| formula | theory | remark | thermodynamic threshold energy at 0 K [eV] |
|---|---|---|---|
| gas-phase dissociative ionization e⁻ + Si(NMe2)2(NEtMe) → Si(NMe2)(NEtMe)⁺ + NMe2 + 2 e⁻ | B2GP-PLYP-D3(BJ)//ωB97X-D3(BJ) | not checked against measurements | 9.30 |